First-principles data

## α-cristobalite SiO2 (101) with silanol number α_OH = 4.9 nm⁻² (single silanols), C atom (in a molecule with no bond to the surface; bonded to 3 H and N; one of 4 alike) of intact adsorbed Hf(NEtMe)4, surface coverage 0.61 nm⁻²
HSE06 ΔSCF on r2SCAN+rVV10 geometries results
remark: not checked against measurements; at best metastable, as a reacted form is lower
carbon 1s core-level shift (CLS) from the C site with 3 H and one N as nearest neighbours in an isolated Hf(NEtMe)4 molecule: 0.05 eV